Calculated properties

- amorphous Al2O3 with 7.2 OH per 100 Å² of surface, reaction C6H5S* + H* → PhSH at a full inhibitor layer of benzenethiol (bound by PhSH + OH* → C6H5S* + H2O; 2.7 per nm²), surface cell area 1.11 nm²: transition-state theory on r²SCAN+rVV10 (remark: this method missed its lab check on layers' densities and losses; one patch of a glass that a learned potential made; other bonds change too; the reference surface relaxed to a lower form; the slab has a lower form) Arrhenius activation energy of desorption of the gaseous product (250 °C) 0.71 eV, log10 of the prefactor of desorption of the gaseous product in s⁻¹ (250 °C) 17.4, log10 of the rate constant of desorption of the gaseous product in s⁻¹ (250 °C) 10.7
- rock salt ZnO, at its own relaxed lattice constants: HSE06 on r²SCAN+rVV10 geometries (remark: this method missed its lab check) calculated band gap 2.85 eV
- one Fe atom on free-standing pristine monolayer 1H-MoSe2: r²SCAN+rVV10 (remark: not checked against measurements) barrier to pass through the sheet from where it lands 0.90 eV
- cobalt disilicide (Fm-3m), Vac_{Si}: r²SCAN + transition-state theory with r²SCAN vibrations (remark: this method missed its lab check on diffusion in compounds; the vibrations may not be converged with the k-points) log10 of the defect's own diffusion coefficient in cm²/s at 300 °C -17.7